Crystal, Space group, System, Method, Remark, Result
a-P0.5Y0.5O1.45N0.36/4H-SiC interface, -, -, r2SCAN with hybrid band edges, a learned potential made the glass; this method failed a lab check: barrier for electrons, conduction band offset ΔE_c (positive if lower in the semiconductor) 2.35 eV
"F-43m BeSe(110) on Pnma GdAlO3(110), fit 3", -, -, r2SCAN+rVV10, -, ideal work of separation 1.17 J/m2; shortest interfacial contact distance 1.54 angstrom; interfacial dipole energy 1.55 eV
cubic BaSnO3(100) with a fcc Pd(100) overlayer, -, -, r2SCAN+rVV10, -, shortest interfacial contact distance 2.16 angstrom; interfacial dipole energy 0.500 eV
bilayer InOCl, -, -, r2SCAN+rVV10, this method failed a lab check: normal stiffness, perpendicular interlayer spring constant per unit area (k_⊥) 33.7 GPa/nm
tetragonal CaMoO4(001) with a cubic GaP(100) overlayer, -, -, r2SCAN+rVV10, -, ideal work of separation 0.890 J/m2; shortest interfacial contact distance 2.01 angstrom; interfacial dipole energy 0.472 eV
Pm-3m ScAl3(111) on I-42m Ag2BaGeS4(001), -, -, r2SCAN+rVV10, this method failed a lab check: work of separation, ideal work of separation 1.14 J/m2
"Fm-3m Al(111) on R-3m Bi2Te2S(0001), fit 2", -, -, r2SCAN+rVV10, this method failed a lab check: work of separation, ideal work of separation 0.421 J/m2
rhombohedral GeSb2Te4(0001) with a hexagonal Ho(0001) overlayer, -, -, r2SCAN+rVV10, this method failed a lab check: work of separation, ideal work of separation 1.63 J/m2
cubic CdTe(110)/cubic Li3Sb(110) junction, -, -, r2SCAN+rVV10 with HSE06 band edges, -, valence band offset ΔE_v (positive if lower in the substrate) -1.05 eV; conduction band offset ΔE_c (positive if lower in the substrate) -0.792 eV
tetragonal Cu2ZnGeS4(001)/cubic ZnS(100) junction, -, -, r2SCAN+rVV10 with HSE06 band edges, -, valence band offset ΔE_v (positive if lower in the substrate) 0.138 eV; conduction band offset ΔE_c (positive if lower in the substrate) -1.60 eV
cubic CoCr2O4(100) with a fcc Ag(100) overlayer, -, -, r2SCAN+rVV10, -, shortest interfacial contact distance 2.23 angstrom; interfacial dipole energy -0.735 eV
rhombohedral Al2Hf5N3, "R-3m, #166", (10-11) facet, r2SCAN, -, surface energy σ 2.0 J/m2
Fm-3m Mg2Si(111) on R-3m GeSb2Te4(0001), -, -, r2SCAN+rVV10, -, ideal work of separation 0.612 J/m2; shortest interfacial contact distance 3.06 angstrom; interfacial dipole energy -1.37 eV
tetragonal CuAlSe2(101)/monoclinic Ga2O3(100) junction, -, -, r2SCAN+rVV10 with HSE06 band edges, -, valence band offset ΔE_v (positive if lower in the substrate) 3.35 eV; conduction band offset ΔE_c (positive if lower in the substrate) 1.49 eV
TiO2(110) [P4_2/mnm] with a cubic GaSb(110) overlayer, -, -, r2SCAN+rVV10, -, ideal work of separation 0.284 J/m2; shortest interfacial contact distance 1.89 angstrom; interfacial dipole energy -0.999 eV
Ru/InAlAs2(110) interface, -, -, r2SCAN, -, interface energy 1.06 J/m2
γ-Bi2MoO6(100) with a cubic AlAs(110) overlayer, -, -, r2SCAN+rVV10, -, ideal work of separation 1.40 J/m2; shortest interfacial contact distance 1.79 angstrom; interfacial dipole energy 0.441 eV
Pnma Sb2Se3(100) on R-3m Ba3Nb2O8(01-12), -, -, r2SCAN+rVV10 with HSE06 band edges, -, valence band offset ΔE_v (positive if lower in the substrate) 2.36 eV; conduction band offset ΔE_c (positive if lower in the substrate) -2.49 eV
tetragonal TiAl(110) on top of orthorhombic RuSb2(010), -, -, r2SCAN+rVV10 with HSE06 band edges, this method failed a lab check: a barrier's change between two metals on one substrate, electron injection barrier -0.131 eV; hole injection barrier 0.653 eV
rhombohedral ordered CdSe0.2S0.8, "R3m, #160", -, r2SCAN, -, volumetric mass density 4.90 g/cc; energy above the convex hull of competing phases 7 meV/atom; cohesive energy 2.76 eV per atom
cubic PbS(100)/cubic ScPdSb(100) junction, -, -, r2SCAN+rVV10 with HSE06 band edges, -, valence band offset ΔE_v (positive if lower in the substrate) -0.758 eV; conduction band offset ΔE_c (positive if lower in the substrate) -0.715 eV
cubic SrSe(100) with a tetragonal Ba2HfS4(001) overlayer, -, -, r2SCAN+rVV10, -, ideal work of separation 0.422 J/m2; shortest interfacial contact distance 3.11 angstrom; interfacial dipole energy -0.361 eV
"cubic InP(111)B with a trigonal CaMg2Sb2(0001) overlayer, fit 2", -, -, r2SCAN+rVV10, -, ideal work of separation 1.12 J/m2; shortest interfacial contact distance 2.52 angstrom; interfacial dipole energy -0.811 eV
cubic LaSb(100) with a hexagonal Ru(0001) overlayer, -, -, r2SCAN+rVV10, -, ideal work of separation 2.55 J/m2; shortest interfacial contact distance 2.68 angstrom; V_CPD 1.20 eV